Computed values

Q: What does DD-RSH-CAM with spin-orbit coupling give for petedunnite (CaZnSi2O6) (C2/c)?
A: The computed bandgap difference (lowest direct − fundamental, DD-RSH-CAM) is 0.23 eV.

Q: What does DD-RSH-CAM with spin-orbit coupling give for orthorhombic AlZnON (#29)?
A: The computed bandgap difference (lowest direct − fundamental, DD-RSH-CAM) is 0.00 eV.

Task: estimate the DD-RSH-CAM with spin-orbit coupling result for monoclinic TaLi5O5 (#12).
Answer: computed bandgap difference (lowest direct − fundamental, DD-RSH-CAM) 0.11 eV

Task: estimate the DD-RSH-CAM with spin-orbit coupling result for monoclinic In2Te2Se (#9).
Answer: computed bandgap difference (lowest direct − fundamental, DD-RSH-CAM) 0.00 eV